DFT results

With revTPSS, we obtain for TiZrCN (space group P4mm) a density of states within about 0.4 eV of the Fermi level of 0.263 states/eV per atom.

Calculations on the (110) surface of Ga2SeS (space group Pmn21) (10.4 Å film) with DFT (PBEsol) yield an electron affinity of 4.3 eV.

With rSCAN, we obtain for Ta$_{2}$NbB$_{2}$ (space group P4/mbm) a density of states within about 0.4 eV of the Fermi level of 0.274 states/eV per atom.

Calculations on the Ga$_{6}$P$_{3}$Sb$_{2}$As (100) surface (space group C2) (18.4 Å film) with PBE+D3(BJ) yield an electron affinity of 3.9 eV.

Calculations on the layered perovskite KLaTiO$_{4}$ (100) surface (5.7 Å film) with DFT-LDA yield an electron affinity of 2.3 eV.

With DFT (PBE), we obtain for CsRbCaZnBr$_{6}$ (space group F-43m) a formation energy of -1.6 eV per atom.

With HSE06 hybrid DFT, we obtain for a Si dopant on an Al site (site 2 of 3) in ScAlN$_{2}$ (space group P3m1) (16.7% Si) (remark: doubtful) a net spin moment of the cell of 0.498 μB and a largest spin moment on one atom of 0.109 μB.

Calculations on IrPt$_{3}$ (space group Pm-3m) with DFT (PBEsol) yield a formation energy of 0.1 eV per atom.

Calculations on a neutral native S interstitial in HfZr$_{2}$S$_{6}$ (space group P-3m1) (36-atom cell) with PBE+rVV10L yield a theoretical widest gap near the Fermi level of 0.574 eV and a theoretical gap between filled and empty levels of 0.574 eV.

Calculations on an In dopant on a Mo site in a sheet of MoS$_{2}$ (moly disulfide) (1 in 12) with PET-OMat-S (machine-learned potential) yield a substitution energy of 4.4 eV.

Calculations on a sheet of BiInSe2Te (space group R3m) (2 layers) with HSE06@PBE yield a theoretical band gap of 1.1 eV.

With HSE06 hybrid DFT, we obtain for a two-dimensional (2D) nanosheet of BN (boron nitride) an ionization energy of 6.6 eV.

Calculations on Li$_{2}$HCl (space group R-3m) with PET-MAD-S 1.6 (machine-learned potential) yield a volume of 13 Å³ per atom.

With PBE+D3(BJ), we obtain for NbSnS4 (space group C2/m) a mean spacing of the layers of 5.582 Å.

Calculations on PtLiAgH$_{2}$ (space group C2/c) with DFT (PBEsol) yield a density of states within about 0.4 eV of the Fermi level of 0.109 states/eV per atom.

With PBE+D3(BJ), we obtain for In4TeSeS2 (space group Cm, no. 8) (remark: without LO-TO splitting) a highest zone-center phonon of 279 cm⁻¹.

Calculations on In$_{8}$AlGaP$_{6}$As$_{4}$ (space group P1) with DFT (PBE) yield an energy of mixing from In4GaP3As2 and In4AlP3As2 in the Cm structure of 0.191 meV/atom.

With mBJ, we obtain for MgZnGeS$_{4}$ (space group Imma) a hole mass (harmonic mean over directions) of 1.425 m_e.

With DFT (PBEsol), we obtain for a Ga dopant on a Si site in CrB-type calcium monosilicide (1 in 16) a density of states within about 0.4 eV of the Fermi level of 0.415 states/eV per atom.

With MACE-MPA-0 (machine-learned potential), we obtain for the TiTaGe$_{2}$Si$_{2}$ (110) surface (space group F222) (8.5 Å film) a surface energy of 2.0 J/m².

Calculations on a Sn dopant on an In site in InAlAsSb (space group P3m1) (1 in 9) with DFT (PBEsol) yield a lattice constant a of 4.341 Å, a lattice constant c of 7.078 Å, a mean distance from the doped site to its 4 nearest neighbours of 2.737 Å and a change in volume per atom of 0.500 %.

Calculations on the orthorhombic dicalcium stannide (001) surface (19.2 Å film) with r2SCAN meta-GGA yield a work function of 3.3 eV.

With DFT (PBE), we obtain for a Sn dopant on a P site (site 1 of 4) in Al$_{7}$P$_{4}$As$_{3}$ (space group R3m) (8.33% Sn) (remark: doubtful: the moment doesn't fit the electron count, so bands are partly filled on this k-mesh) a net spin moment of the cell of 0.556 μB and a largest spin moment on one atom of 0.103 μB.

With PET-MAD-S 1.6 (machine-learned potential), we obtain for MgCd$_{3}$Zn$_{4}$Se$_{8}$ (space group P3m1) a volume of 25 Å³ per atom.